First-principles data

## 2H-WS2 (P63/mmc) with Ta on 3.12% of the W sites (5.7×10²⁰ cm⁻³), bulk layered crystal, periodic array of neutral dopants, at the undoped r2SCAN+rVV10 lattice, no spin-orbit coupling
LAK on r²SCAN+rVV10 geometries results
remark: not checked against measurements
VBM energy of the doped crystal relative to the pristine VBM, after alignment at the host cores: 0.071 eV
unfolded spectral weight of the valence band maximum: 97 %
Ta contribution to the valence band maximum: 2.7 %
energy shift of the bottom of the conduction band on doping, with the cores of the host atoms lined up: 0.030 eV
retained spectral weight at the conduction band minimum (CBM): 98 %
Ta character of the CBM: 0.4 %

## 4H-SiC (P63mc) with Sn on 0.781% of the C sites (3.8×10²⁰ cm⁻³), periodic array of neutral dopants, site beside 4 Si (hexagonal), at the undoped r2SCAN lattice, site symmetry 3m, no spin-orbit coupling
LAK on r²SCAN geometries results
remark: not checked against measurements; another form is close in energy, and other methods may prefer it
VBM energy of the doped crystal relative to the pristine VBM, after alignment at the host cores: -0.067 eV
unfolded spectral weight of the valence band maximum: 90 %
Sn contribution to the valence band maximum: 0.6 %
energy shift of the bottom of the conduction band on doping, with the cores of the host atoms lined up: -0.034 eV
retained spectral weight at the conduction band minimum (CBM): 93 %
Sn character of the CBM: 1.7 %

## crystalline InGaZnO4 (R3m) containing 7.7×10²⁰ cm⁻³ of substitutional Ta on 6.25% of the Ga positions, crystal with Ga and Zn in separate layers, periodic array of neutral dopants, at the undoped r2SCAN lattice, no spin-orbit coupling
r2SCAN meta-GGA results
remark: not checked against measurements
VBM energy of the doped crystal relative to the pristine VBM, after alignment at the host cores: -0.040 eV
unfolded spectral weight of the valence band maximum: 91 %
Ta contribution to the valence band maximum: 0.1 %
energy shift of the bottom of the conduction band on doping, with the cores of the host atoms lined up: -0.022 eV
retained spectral weight at the conduction band minimum (CBM): 99 %
Ta character of the CBM: 0.6 %

## heavily gallium-doped InAs (F-43m, 1.1×10²¹ dopant atoms/cm³ on 6.25% of the indium sites), periodic array of neutral dopants, at the undoped r2SCAN+rVV10 lattice, no spin-orbit coupling
r2SCAN meta-GGA results
remark: not checked against measurements
VBM energy of the doped crystal relative to the pristine VBM, after alignment at the host cores: -0.014 eV
unfolded spectral weight of the valence band maximum: 99 %
Ga contribution to the valence band maximum: 1.1 %
energy shift of the bottom of the conduction band on doping, with the cores of the host atoms lined up: -0.062 eV
retained spectral weight at the conduction band minimum (CBM): 99 %
Ga character of the CBM: 3.6 %

## In2O3 (Ia-3) with Tl on 3.12% of the In sites (9.5×10²⁰ cm⁻³), periodic array of neutral dopants, site beside 6 O, at the undoped r2SCAN lattice, site symmetry 2, no spin-orbit coupling
r2SCAN meta-GGA results
remark: not checked against measurements; another form is close in energy, and other methods may prefer it
VBM energy of the doped crystal relative to the pristine VBM, after alignment at the host cores: 0.006 eV
unfolded spectral weight of the valence band maximum: 99 %
Tl contribution to the valence band maximum: 1.2 %
energy shift of the bottom of the conduction band on doping, with the cores of the host atoms lined up: -0.069 eV
retained spectral weight at the conduction band minimum (CBM): 99 %
Tl character of the CBM: 3.8 %

## Nb-substituted 2H-MoSe2 (P63/mmc, 3.12% of Mo replaced, N_Nb = 5.0×10²⁰ cm⁻³), bulk layered crystal, periodic array of neutral dopants, at the undoped r2SCAN+rVV10 lattice, no spin-orbit coupling
r²SCAN on r²SCAN+rVV10 geometries results
remark: not checked against measurements
VBM energy of the doped crystal relative to the pristine VBM, after alignment at the host cores: 0.051 eV
unfolded spectral weight of the valence band maximum: 97 %
Nb contribution to the valence band maximum: 2.8 %
energy shift of the bottom of the conduction band on doping, with the cores of the host atoms lined up: 0.025 eV
retained spectral weight at the conduction band minimum (CBM): 98 %
Nb character of the CBM: 0.6 %

## Br-substituted β-Ga2O3 (C2/m, Br on O sites, Br/(Br+O) = 5.56 at.%, 3.2×10²¹ cm⁻³), periodic array of neutral dopants, site beside 3 Ga (1 of them tetrahedral), at the undoped r2SCAN lattice, no spin-orbit coupling
r2SCAN meta-GGA results
remark: not checked against measurements; forms that distort the whole host were lower
VBM energy of the doped crystal relative to the pristine VBM, after alignment at the host cores: 0.260 eV
unfolded spectral weight of the valence band maximum: 63 %
Br contribution to the valence band maximum: 23 %
energy shift of the bottom of the conduction band on doping, with the cores of the host atoms lined up: -0.026 eV
retained spectral weight at the conduction band minimum (CBM): 91 %
Br character of the CBM: 1.9 %

## Ge (Fd-3m) with Sb on 1.85% of the Ge sites (8.1×10²⁰ cm⁻³), periodic array of neutral dopants, at the undoped r2SCAN lattice, no spin-orbit coupling, conduction band edge taken at L
r2SCAN meta-GGA results
remark: not checked against measurements
VBM energy of the doped crystal relative to the pristine VBM, after alignment at the host cores: -0.060 eV
unfolded spectral weight of the valence band maximum: 99 %
Sb contribution to the valence band maximum: 2.7 %
energy shift of the bottom of the conduction band on doping, with the cores of the host atoms lined up: -0.061 eV
retained spectral weight at the conduction band minimum (CBM): 99 %
Sb character of the CBM: 3.3 %

## 4H-SiC:P (P63mc, [P] = 1.3×10²¹ cm⁻³, 2.78% of Si sites), periodic array of neutral dopants, site beside 4 C (quasi-cubic), at the undoped r2SCAN lattice, site symmetry 3m, no spin-orbit coupling
HSE06 on r²SCAN geometries results
remark: not checked against measurements; another form is close in energy, and other methods may prefer it
VBM energy of the doped crystal relative to the pristine VBM, after alignment at the host cores: -0.039 eV
unfolded spectral weight of the valence band maximum: 98 %
P contribution to the valence band maximum: 0.6 %
energy shift of the bottom of the conduction band on doping, with the cores of the host atoms lined up: -0.080 eV
retained spectral weight at the conduction band minimum (CBM): 99 %
P character of the CBM: 4.6 %

## ZnO in the P63mc structure containing 8.8×10²⁰ gallium impurities per cubic centimeter on 2.08% of the zinc lattice positions, periodic array of neutral dopants, at the undoped r2SCAN lattice, no spin-orbit coupling
LAK on r²SCAN geometries results
remark: not checked against measurements
VBM energy of the doped crystal relative to the pristine VBM, after alignment at the host cores: -0.027 eV
unfolded spectral weight of the valence band maximum: 94 %
Ga contribution to the valence band maximum: 0.1 %
energy shift of the bottom of the conduction band on doping, with the cores of the host atoms lined up: -0.063 eV
retained spectral weight at the conduction band minimum (CBM): 99 %
Ga character of the CBM: 1.9 %

## 3C-SiC (F-43m) with Al on 6.25% of the Si sites (3.0×10²¹ cm⁻³), periodic array of neutral dopants, at the undoped r2SCAN lattice, no spin-orbit coupling
HSE06 on r²SCAN geometries results
remark: not checked against measurements
VBM energy of the doped crystal relative to the pristine VBM, after alignment at the host cores: 0.236 eV
unfolded spectral weight of the valence band maximum: 92 %
Al contribution to the valence band maximum: 3.2 %
energy shift of the bottom of the conduction band on doping, with the cores of the host atoms lined up: 0.139 eV
retained spectral weight at the conduction band minimum (CBM): 99 %
Al character of the CBM: 3.3 %

## heavily silicon-doped InP (F-43m, 1.2×10²¹ dopant atoms/cm³ on 6.25% of the phosphorus sites), periodic array of neutral dopants, at the undoped r2SCAN+rVV10 lattice, no spin-orbit coupling
LAK on r²SCAN geometries results
remark: not checked against measurements
VBM energy of the doped crystal relative to the pristine VBM, after alignment at the host cores: 0.247 eV
unfolded spectral weight of the valence band maximum: 86 %
Si contribution to the valence band maximum: 9.2 %
energy shift of the bottom of the conduction band on doping, with the cores of the host atoms lined up: 0.165 eV
retained spectral weight at the conduction band minimum (CBM): 95 %
Si character of the CBM: 1.8 %

## GaAs (space group F-43m) doped with 6.9×10²⁰ cm⁻³ Ge occupying 3.12% of the Ga sublattice, periodic array of neutral dopants, at the undoped r2SCAN lattice, no spin-orbit coupling
HSE06 on r²SCAN geometries results
remark: not checked against measurements
VBM energy of the doped crystal relative to the pristine VBM, after alignment at the host cores: -0.039 eV
unfolded spectral weight of the valence band maximum: 100 %
Ge contribution to the valence band maximum: 0.6 %
energy shift of the bottom of the conduction band on doping, with the cores of the host atoms lined up: -0.266 eV
retained spectral weight at the conduction band minimum (CBM): 60 %
Ge character of the CBM: 12 %

## β-Ga2O3 (C2/m) with W on 1.67% of the Ga sites (6.3×10²⁰ cm⁻³), periodic array of neutral dopants, site beside 6 O, at the undoped r2SCAN lattice, site symmetry m, no spin-orbit coupling
LAK on r²SCAN geometries results
remark: not checked against measurements; dopant states pin the Fermi level, so the carrier count is an estimate
VBM energy of the doped crystal relative to the pristine VBM, after alignment at the host cores: -0.016 eV
unfolded spectral weight of the valence band maximum: 99 %
W contribution to the valence band maximum: 0.0 %
VBM spin splitting (minority − majority): 0.008 eV
energy shift of the bottom of the conduction band on doping, with the cores of the host atoms lined up: 0.045 eV
retained spectral weight at the conduction band minimum (CBM): 88 %

## InP (F-43m) with Sn on 3.7% of the In sites (7.3×10²⁰ cm⁻³), periodic array of neutral dopants, at the undoped r2SCAN+rVV10 lattice, no spin-orbit coupling
TASK on r²SCAN geometries results
remark: not checked against measurements; its carriers are neither clearly free nor bound
VBM energy of the doped crystal relative to the pristine VBM, after alignment at the host cores: -0.032 eV
unfolded spectral weight of the valence band maximum: 100 %
Sn contribution to the valence band maximum: 0.5 %

## 2H-WS2 (P63/mmc) with Ta on 4.17% of the W sites (7.7×10²⁰ cm⁻³), bulk layered crystal, periodic array of neutral dopants, at the undoped r2SCAN+rVV10 lattice, no spin-orbit coupling
TASK on r²SCAN+rVV10 geometries results
remark: not checked against measurements
VBM energy of the doped crystal relative to the pristine VBM, after alignment at the host cores: 0.094 eV
unfolded spectral weight of the valence band maximum: 96 %
Ta contribution to the valence band maximum: 3.2 %
energy shift of the bottom of the conduction band on doping, with the cores of the host atoms lined up: 0.032 eV
retained spectral weight at the conduction band minimum (CBM): 96 %
Ta character of the CBM: 0.5 %

## crystalline germanium (Fd-3m) doped to 1.4×10²¹ cm⁻³ with substitutional nitrogen (3.12 atomic percent), periodic array of neutral dopants, at the undoped r2SCAN lattice, no spin-orbit coupling, conduction band edge taken at L
r2SCAN meta-GGA results
remark: not checked against measurements
VBM energy of the doped crystal relative to the pristine VBM, after alignment at the host cores: -0.148 eV
unfolded spectral weight of the valence band maximum: 86 %
N contribution to the valence band maximum: 3.5 %

## 2H-MoSe2 (P63/mmc) with Cl on 6.25% of the Se sites (2.0×10²¹ cm⁻³), bulk layered crystal, periodic array of neutral dopants, at the undoped r2SCAN+rVV10 lattice, no spin-orbit coupling
HSE06 on r²SCAN+rVV10 geometries results
remark: not checked against measurements; its carriers are neither clearly free nor bound
VBM energy of the doped crystal relative to the pristine VBM, after alignment at the host cores: -0.075 eV
unfolded spectral weight of the valence band maximum: 96 %
Cl contribution to the valence band maximum: 0.5 %
VBM spin splitting (minority − majority): 0.129 eV

## Ge (Fd-3m) with Te on 1.85% of the Ge sites (8.1×10²⁰ cm⁻³), periodic array of neutral dopants, at the undoped r2SCAN lattice, no spin-orbit coupling, conduction band edge taken at L
r2SCAN meta-GGA results
remark: not checked against measurements
VBM energy of the doped crystal relative to the pristine VBM, after alignment at the host cores: -0.120 eV
unfolded spectral weight of the valence band maximum: 96 %
Te contribution to the valence band maximum: 2.9 %
energy shift of the bottom of the conduction band on doping, with the cores of the host atoms lined up: -0.172 eV
retained spectral weight at the conduction band minimum (CBM): 87 %
Te character of the CBM: 6.7 %

## InAs (F-43m) with Se on 3.12% of the As sites (5.6×10²⁰ cm⁻³), periodic array of neutral dopants, at the undoped r2SCAN+rVV10 lattice, no spin-orbit coupling
HSE06 on r²SCAN geometries results
remark: not checked against measurements
VBM energy of the doped crystal relative to the pristine VBM, after alignment at the host cores: -0.071 eV
unfolded spectral weight of the valence band maximum: 98 %
Se contribution to the valence band maximum: 1.5 %
energy shift of the bottom of the conduction band on doping, with the cores of the host atoms lined up: -0.107 eV
retained spectral weight at the conduction band minimum (CBM): 99 %
Se character of the CBM: 1.3 %

## β-Ga2O3 (C2/m) with In on 8.33% of the Ga sites (3.2×10²¹ cm⁻³), periodic array of neutral dopants, site beside 6 O, at the undoped r2SCAN lattice, no spin-orbit coupling
LAK on r²SCAN geometries results
remark: not checked against measurements
VBM energy of the doped crystal relative to the pristine VBM, after alignment at the host cores: -0.037 eV
unfolded spectral weight of the valence band maximum: 94 %
In contribution to the valence band maximum: 0.7 %
energy shift of the bottom of the conduction band on doping, with the cores of the host atoms lined up: 0.026 eV
retained spectral weight at the conduction band minimum (CBM): 99 %
In character of the CBM: 6.9 %

## 3C-SiC (F-43m) with P on 3.12% of the C sites (1.5×10²¹ cm⁻³), periodic array of neutral dopants, at the undoped r2SCAN lattice, no spin-orbit coupling
LAK on r²SCAN geometries results
remark: not checked against measurements
VBM energy of the doped crystal relative to the pristine VBM, after alignment at the host cores: -0.008 eV
unfolded spectral weight of the valence band maximum: 97 %
P contribution to the valence band maximum: 4.4 %
energy shift of the bottom of the conduction band on doping, with the cores of the host atoms lined up: -0.156 eV
retained spectral weight at the conduction band minimum (CBM): 99 %
P character of the CBM: 3.2 %

## Sb-doped Si (Fd-3m, 7.7×10²⁰ cm⁻³, 1.56 at.% substitutional Sb), periodic array of neutral dopants, at the undoped r2SCAN lattice, no spin-orbit coupling
LAK on r²SCAN geometries results
remark: not checked against measurements
VBM energy of the doped crystal relative to the pristine VBM, after alignment at the host cores: -0.041 eV
unfolded spectral weight of the valence band maximum: 99 %
Sb contribution to the valence band maximum: 3.1 %
energy shift of the bottom of the conduction band on doping, with the cores of the host atoms lined up: -0.063 eV
retained spectral weight at the conduction band minimum (CBM): 98 %
Sb character of the CBM: 5.1 %

## InAs (space group F-43m) doped with 5.6×10²⁰ cm⁻³ Sn occupying 3.12% of the In sublattice, periodic array of neutral dopants, at the undoped r2SCAN+rVV10 lattice, no spin-orbit coupling
LAK on r²SCAN geometries results
remark: not checked against measurements
VBM energy of the doped crystal relative to the pristine VBM, after alignment at the host cores: -0.039 eV
unfolded spectral weight of the valence band maximum: 100 %
Sn contribution to the valence band maximum: 0.5 %
energy shift of the bottom of the conduction band on doping, with the cores of the host atoms lined up: -0.102 eV
retained spectral weight at the conduction band minimum (CBM): 96 %
Sn character of the CBM: 3.1 %

## heavily magnesium-doped InAs (F-43m, 1.1×10²¹ dopant atoms/cm³ on 6.25% of the indium sites), periodic array of neutral dopants, at the undoped r2SCAN+rVV10 lattice, no spin-orbit coupling
LAK on r²SCAN geometries results
remark: not checked against measurements
VBM energy of the doped crystal relative to the pristine VBM, after alignment at the host cores: 0.050 eV
unfolded spectral weight of the valence band maximum: 99 %
Mg contribution to the valence band maximum: 0.5 %
energy shift of the bottom of the conduction band on doping, with the cores of the host atoms lined up: 0.187 eV
retained spectral weight at the conduction band minimum (CBM): 96 %
Mg character of the CBM: 0.9 %

## heavily silicon-doped GaAs (F-43m, 1.4×10²¹ dopant atoms/cm³ on 6.25% of the gallium sites), periodic array of neutral dopants, at the undoped r2SCAN lattice, no spin-orbit coupling
r2SCAN meta-GGA results
remark: not checked against measurements
VBM energy of the doped crystal relative to the pristine VBM, after alignment at the host cores: -0.113 eV
unfolded spectral weight of the valence band maximum: 98 %
Si contribution to the valence band maximum: 0.7 %
energy shift of the bottom of the conduction band on doping, with the cores of the host atoms lined up: -0.164 eV
retained spectral weight at the conduction band minimum (CBM): 96 %
Si character of the CBM: 4.3 %

## crystalline germanium (Fd-3m) doped to 1.4×10²¹ cm⁻³ with substitutional lead (3.12 atomic percent), periodic array of neutral dopants, at the undoped r2SCAN lattice, no spin-orbit coupling, conduction band edge taken at L
TASK on r²SCAN geometries results
remark: not checked against measurements
VBM energy of the doped crystal relative to the pristine VBM, after alignment at the host cores: 0.088 eV
unfolded spectral weight of the valence band maximum: 96 %
Pb contribution to the valence band maximum: 5.1 %
energy shift of the bottom of the conduction band on doping, with the cores of the host atoms lined up: -0.006 eV
retained spectral weight at the conduction band minimum (CBM): 95 %
Pb character of the CBM: 3.2 %

## heavily doped β-Ga2O3 (C2/m) in which Hf occupies 1.67% of the Ga positions (N_Hf = 6.3×10²⁰ cm⁻³), periodic array of neutral dopants, site beside 6 O, at the undoped r2SCAN lattice, no spin-orbit coupling
TASK on r²SCAN geometries results
remark: not checked against measurements
VBM energy of the doped crystal relative to the pristine VBM, after alignment at the host cores: -0.028 eV
unfolded spectral weight of the valence band maximum: 97 %
Hf contribution to the valence band maximum: 0.0 %
energy shift of the bottom of the conduction band on doping, with the cores of the host atoms lined up: 0.000 eV
retained spectral weight at the conduction band minimum (CBM): 99 %
Hf character of the CBM: 0.4 %

## GaN (P63mc) with Mg on 2.08% of the Ga sites (9.2×10²⁰ cm⁻³), periodic array of neutral dopants, at the undoped r2SCAN lattice, no spin-orbit coupling
r2SCAN meta-GGA results
remark: not checked against measurements
VBM energy of the doped crystal relative to the pristine VBM, after alignment at the host cores: 0.046 eV
unfolded spectral weight of the valence band maximum: 96 %
Mg contribution to the valence band maximum: 0.3 %
energy shift of the bottom of the conduction band on doping, with the cores of the host atoms lined up: 0.076 eV
retained spectral weight at the conduction band minimum (CBM): 99 %
Mg character of the CBM: 0.2 %

## InAs (space group F-43m) doped with 6.6×10²⁰ cm⁻³ Sn occupying 3.7% of the In sublattice, periodic array of neutral dopants, at the undoped r2SCAN+rVV10 lattice, no spin-orbit coupling
r2SCAN meta-GGA results
remark: not checked against measurements
VBM energy of the doped crystal relative to the pristine VBM, after alignment at the host cores: -0.042 eV
unfolded spectral weight of the valence band maximum: 99 %
Sn contribution to the valence band maximum: 0.5 %
energy shift of the bottom of the conduction band on doping, with the cores of the host atoms lined up: -0.116 eV
retained spectral weight at the conduction band minimum (CBM): 95 %
Sn character of the CBM: 3.7 %

## SiGe (space group F-43m) doped with 7.3×10²⁰ cm⁻³ P occupying 3.12% of the Si sublattice, ordered alloy, periodic array of neutral dopants, at the undoped r2SCAN lattice, no spin-orbit coupling
HSE06 on r²SCAN geometries results
remark: not checked against measurements
VBM energy of the doped crystal relative to the pristine VBM, after alignment at the host cores: -0.051 eV
unfolded spectral weight of the valence band maximum: 99 %
P contribution to the valence band maximum: 1.4 %
energy shift of the bottom of the conduction band on doping, with the cores of the host atoms lined up: -0.065 eV
retained spectral weight at the conduction band minimum (CBM): 96 %
P character of the CBM: 4.5 %

## In2O3 (cubic, Ia-3) with a substitutional W content of 9.5×10²⁰/cm³ (3.12% of In lattice sites), periodic array of neutral dopants, site beside 6 O, at the undoped r2SCAN lattice, site symmetry 2, no spin-orbit coupling
LAK on r²SCAN geometries results
remark: not checked against measurements; another form is close in energy, and other methods may prefer it
VBM energy of the doped crystal relative to the pristine VBM, after alignment at the host cores: -0.052 eV
unfolded spectral weight of the valence band maximum: 91 %
W contribution to the valence band maximum: 0.0 %
VBM spin splitting (minority − majority): 0.015 eV
energy shift of the bottom of the conduction band on doping, with the cores of the host atoms lined up: 0.018 eV
retained spectral weight at the conduction band minimum (CBM): 98 %